amorphous InGaZnO4 (cooled at 270 K/ps), O atom (bonded to 2 In and 2 Zn; 3.87 Å from the defect) at interstitial H (charge +1; as a hydroxyl; nearest metals Ga at 2.3 Å, Zn at 2.5 Å, Zn at 2.7 Å, In at 2.8 Å and In at 3.5 Å) by LAK on r²SCAN geometries (remark: such values missed their lab check; a learned potential made the glass; includes a lasting rearrangement of the glass) -> ¹⁷O quadrupolar coupling constant C_Q -1.68 MHz